First-principles data

crystal, symmetry, method, electric field gradient V_zz at Cr [×10²¹ V/m²], Cr-site field-gradient asymmetry parameter, Cr NQCC (absolute value) [MHz], highest ν_NQR(Cr) [MHz]
trigonal Cr2MgRaO8, #164, r²SCAN, 1.75, 0.00, 6.36, 3.18